Within r²SCAN+rVV10, H1 Na1 S4 (#2) is found to have a calculated bandgap of 1.31 eV.